Calculations on AgCu3Co4 [P-6m2, #187] with optB86b-vdW (remark: doubtful: it includes the strain energy of another functional's geometry) yield an energy of mixing from CoAg and CoCu in the P-6m2 structure of 24.09 meV/atom.